Ta4InC2As (P-6m2) | r2SCAN | plasma frequency ω_p 4.54 eV | RMS Fermi velocity 5.39 ×10⁵ m/s | ρλ 14.5 ×10⁻¹⁶ Ω m² | minimum plasma frequency 2.74 eV | largest principal plasma frequency 5.21 eV | ρλ product along the best axis 11.4 ×10⁻¹⁶ Ω m²
Mo6GeSi (Pm-3) | r2SCAN | plasma frequency ω_p 5.64 eV | RMS Fermi velocity 6.30 ×10⁵ m/s | ρλ 9.93 ×10⁻¹⁶ Ω m²
YHfP2 (R-3m) | r2SCAN | plasma frequency ω_p 5.24 eV | RMS Fermi velocity 7.82 ×10⁵ m/s | ρλ 14.7 ×10⁻¹⁶ Ω m² | minimum plasma frequency 5.15 eV | largest principal plasma frequency 5.28 eV | ρλ product along the best axis 14.5 ×10⁻¹⁶ Ω m²
Pu3SnC (Pm-3m) | r2SCAN | plasma frequency ω_p 1.29 eV | RMS Fermi velocity 1.30 ×10⁵ m/s | ρλ 48.5 ×10⁻¹⁶ Ω m² | transport spin polarization 16 %
cubic NiRhCuIn (F-43m) | r2SCAN | plasma frequency ω_p 4.90 eV | RMS Fermi velocity 7.54 ×10⁵ m/s | ρλ 15.6 ×10⁻¹⁶ Ω m²
orthorhombic Sr3In2Al (Pnma) | r2SCAN | plasma frequency ω_p 1.65 eV | RMS Fermi velocity 2.66 ×10⁵ m/s | ρλ 56.2 ×10⁻¹⁶ Ω m² | minimum plasma frequency 0.93 eV | largest principal plasma frequency 2.49 eV | ρλ product along the best axis 28.5 ×10⁻¹⁶ Ω m²
LaScMg6 (P4/mmm) | r2SCAN | plasma frequency ω_p 3.30 eV | RMS Fermi velocity 3.28 ×10⁵ m/s | ρλ 16.8 ×10⁻¹⁶ Ω m² | minimum plasma frequency 3.22 eV | largest principal plasma frequency 3.47 eV | ρλ product along the best axis 15.9 ×10⁻¹⁶ Ω m²
orthorhombic Ba2CaPd2 (Immm) | r2SCAN | plasma frequency ω_p 2.89 eV | RMS Fermi velocity 4.33 ×10⁵ m/s | ρλ 27.0 ×10⁻¹⁶ Ω m² | minimum plasma frequency 2.47 eV | largest principal plasma frequency 3.34 eV | ρλ product along the best axis 19.8 ×10⁻¹⁶ Ω m²
orthorhombic Tb3Zn11 (Immm) | r2SCAN | plasma frequency ω_p 4.06 eV | RMS Fermi velocity 5.22 ×10⁵ m/s | ρλ 16.8 ×10⁻¹⁶ Ω m² | minimum plasma frequency 3.36 eV | largest principal plasma frequency 5.04 eV | ρλ product along the best axis 11.7 ×10⁻¹⁶ Ω m²
Rh2Se3 (R-3c) | r2SCAN | plasma frequency ω_p 0.40 eV | RMS Fermi velocity 1.76 ×10⁵ m/s | ρλ 581 ×10⁻¹⁶ Ω m² | minimum plasma frequency 0.40 eV | largest principal plasma frequency 0.41 eV | ρλ product along the best axis 577 ×10⁻¹⁶ Ω m²
tetragonal Sr2TiPd3As4 (P-4m2) | r2SCAN | plasma frequency ω_p 3.14 eV | RMS Fermi velocity 4.82 ×10⁵ m/s | ρλ 31.3 ×10⁻¹⁶ Ω m² | minimum plasma frequency 0.29 eV | largest principal plasma frequency 3.84 eV | ρλ product along the best axis 21.0 ×10⁻¹⁶ Ω m²
tetragonal ErGa6 (P4/nbm) | r2SCAN | plasma frequency ω_p 4.65 eV | RMS Fermi velocity 9.96 ×10⁵ m/s | ρλ 24.7 ×10⁻¹⁶ Ω m² | minimum plasma frequency 3.45 eV | largest principal plasma frequency 5.14 eV | ρλ product along the best axis 21.1 ×10⁻¹⁶ Ω m²
monoclinic GaHf6N3 (P2_1/m) | r2SCAN | plasma frequency ω_p 2.53 eV | RMS Fermi velocity 2.94 ×10⁵ m/s | ρλ 24.0 ×10⁻¹⁶ Ω m² | minimum plasma frequency 1.58 eV | largest principal plasma frequency 3.25 eV | ρλ product along the best axis 15.5 ×10⁻¹⁶ Ω m²
Y5InGa2 (I4/mcm) | r2SCAN | plasma frequency ω_p 1.75 eV | RMS Fermi velocity 2.31 ×10⁵ m/s | ρλ 40.3 ×10⁻¹⁶ Ω m² | minimum plasma frequency 1.25 eV | largest principal plasma frequency 1.96 eV | ρλ product along the best axis 32.4 ×10⁻¹⁶ Ω m²
trigonal Zn7GaAl4 (P-3m1) | r2SCAN | plasma frequency ω_p 9.53 eV | RMS Fermi velocity 13.7 ×10⁵ m/s | ρλ 7.87 ×10⁻¹⁶ Ω m² | minimum plasma frequency 9.16 eV | largest principal plasma frequency 9.70 eV | ρλ product along the best axis 7.47 ×10⁻¹⁶ Ω m²
cubic TiNiZn3 (Pm-3m) | r2SCAN | plasma frequency ω_p 2.84 eV | RMS Fermi velocity 3.27 ×10⁵ m/s | ρλ 21.0 ×10⁻¹⁶ Ω m²
hexagonal Zr6RuSn2 (P-62m) | r2SCAN | plasma frequency ω_p 3.64 eV | RMS Fermi velocity 3.12 ×10⁵ m/s | ρλ 12.8 ×10⁻¹⁶ Ω m² | minimum plasma frequency 2.29 eV | largest principal plasma frequency 5.41 eV | ρλ product along the best axis 6.38 ×10⁻¹⁶ Ω m²
orthorhombic Zr4ON3 (Cmmm) | r2SCAN | plasma frequency ω_p 5.91 eV | RMS Fermi velocity 6.95 ×10⁵ m/s | ρλ 10.4 ×10⁻¹⁶ Ω m² | minimum plasma frequency 4.77 eV | largest principal plasma frequency 7.00 eV | ρλ product along the best axis 7.94 ×10⁻¹⁶ Ω m²
Ni7SnSb2 (I4/mmm) | r2SCAN | plasma frequency ω_p 3.62 eV | RMS Fermi velocity 4.90 ×10⁵ m/s | ρλ 19.6 ×10⁻¹⁶ Ω m² | minimum plasma frequency 3.37 eV | largest principal plasma frequency 4.08 eV | ρλ product along the best axis 16.0 ×10⁻¹⁶ Ω m²
orthorhombic ScZrSe2 (Imm2) | r2SCAN | plasma frequency ω_p 2.09 eV | RMS Fermi velocity 3.18 ×10⁵ m/s | ρλ 39.5 ×10⁻¹⁶ Ω m² | minimum plasma frequency 1.40 eV | largest principal plasma frequency 2.60 eV | ρλ product along the best axis 25.8 ×10⁻¹⁶ Ω m²
orthorhombic Gd2Ir2Cu (Immm) | r2SCAN | plasma frequency ω_p 3.91 eV | RMS Fermi velocity 4.66 ×10⁵ m/s | ρλ 16.5 ×10⁻¹⁶ Ω m² | minimum plasma frequency 3.81 eV | largest principal plasma frequency 4.07 eV | ρλ product along the best axis 14.5 ×10⁻¹⁶ Ω m²
monoclinic Rh3PtSn4 (Pm) | r2SCAN | plasma frequency ω_p 5.08 eV | RMS Fermi velocity 7.28 ×10⁵ m/s | ρλ 14.5 ×10⁻¹⁶ Ω m² | minimum plasma frequency 3.27 eV | largest principal plasma frequency 6.11 eV | ρλ product along the best axis 10.0 ×10⁻¹⁶ Ω m²
orthorhombic RaInP (Pnma) | r2SCAN+rVV10 | plasma frequency ω_p 0.78 eV | RMS Fermi velocity 4.87 ×10⁵ m/s | ρλ 416 ×10⁻¹⁶ Ω m² | minimum plasma frequency 0.48 eV | largest principal plasma frequency 1.14 eV | ρλ product along the best axis 214 ×10⁻¹⁶ Ω m²
tetragonal Ni12Sn3As (P4/mmm) | r2SCAN | plasma frequency ω_p 2.07 eV | RMS Fermi velocity 2.53 ×10⁵ m/s | ρλ 31.9 ×10⁻¹⁶ Ω m² | minimum plasma frequency 1.63 eV | largest principal plasma frequency 2.26 eV | ρλ product along the best axis 26.4 ×10⁻¹⁶ Ω m²
Au5ZnSn (P4/mmm) | r2SCAN | plasma frequency ω_p 6.97 eV | RMS Fermi velocity 10.4 ×10⁵ m/s | ρλ 10.9 ×10⁻¹⁶ Ω m² | minimum plasma frequency 6.81 eV | largest principal plasma frequency 7.04 eV | ρλ product along the best axis 10.8 ×10⁻¹⁶ Ω m²
cubic Y2Rh6SiB (Fm-3m) | r2SCAN | plasma frequency ω_p 2.73 eV | RMS Fermi velocity 2.48 ×10⁵ m/s | ρλ 18.5 ×10⁻¹⁶ Ω m²
monoclinic Ag2VF8 (C2/m) | r2SCAN+rVV10 | plasma frequency ω_p 1.61 eV | RMS Fermi velocity 3.38 ×10⁵ m/s | ρλ 63.9 ×10⁻¹⁶ Ω m² | minimum plasma frequency 0.06 eV | largest principal plasma frequency 2.78 eV | ρλ product along the best axis 21.5 ×10⁻¹⁶ Ω m²
hexagonal Sc3Ru3Sn2Si (P-62m) | r2SCAN | plasma frequency ω_p 2.82 eV | RMS Fermi velocity 4.48 ×10⁵ m/s | ρλ 28.9 ×10⁻¹⁶ Ω m² | minimum plasma frequency 0.54 eV | largest principal plasma frequency 4.82 eV | ρλ product along the best axis 9.89 ×10⁻¹⁶ Ω m²
orthorhombic Sr6MgAl2 (Immm) | r2SCAN | plasma frequency ω_p 1.61 eV | RMS Fermi velocity 2.67 ×10⁵ m/s | ρλ 54.2 ×10⁻¹⁶ Ω m² | minimum plasma frequency 1.33 eV | largest principal plasma frequency 1.87 eV | ρλ product along the best axis 40.8 ×10⁻¹⁶ Ω m²
Sc11Rh4Al9 (Cmmm) | r2SCAN | plasma frequency ω_p 2.56 eV | RMS Fermi velocity 3.16 ×10⁵ m/s | ρλ 27.5 ×10⁻¹⁶ Ω m² | minimum plasma frequency 1.38 eV | largest principal plasma frequency 3.68 eV | ρλ product along the best axis 15.5 ×10⁻¹⁶ Ω m²
orthorhombic Nb5B2S2 (Cmce) | r2SCAN | plasma frequency ω_p 3.41 eV | RMS Fermi velocity 3.57 ×10⁵ m/s | ρλ 17.0 ×10⁻¹⁶ Ω m² | minimum plasma frequency 2.51 eV | largest principal plasma frequency 4.03 eV | ρλ product along the best axis 12.8 ×10⁻¹⁶ Ω m²
monoclinic Li2PaTi2S6 (C2/m) | r2SCAN | plasma frequency ω_p 0.52 eV | RMS Fermi velocity 1.05 ×10⁵ m/s | ρλ 207 ×10⁻¹⁶ Ω m² | minimum plasma frequency 0.03 eV | largest principal plasma frequency 0.79 eV | ρλ product along the best axis 94.4 ×10⁻¹⁶ Ω m²